| compound | symmetry | system | method | remark | result |
|---|---|---|---|---|---|
| hafnium tungsten titanium oxide (HfW2TiO8) | Imm2 | neutral Hf-on-W antisite (site 1 of 2), 36-atom cell | r2SCAN meta-GGA | - | electronic density of states near the Fermi level (within about 0.4 eV) 0.285 states/eV per atom |
| Hf5TiN6 | P2/m | Cl substituting for N (site 4 of 4), 1 in 12 | r2SCAN meta-GGA | - | electronic density of states near the Fermi level (within about 0.4 eV) 0.326 states/eV per atom |
| ZrPtPd2 | P4/mmm | - | MS-B86bl | doubtful: the average over energy may be far from the value at the Fermi level itself, and can even change the other way | electronic density of states near the Fermi level (within about 0.4 eV) 0.407 states/eV per atom |
| Hf4CoAg | P4/mmm | - | optPBE-vdW | - | electronic density of states near the Fermi level (within about 0.4 eV) 0.704 states/eV per atom; spin polarisation in the vicinity of the Fermi level -6.26 %; largest single-site spin moment (m_max) 0.618 Bohr magnetons |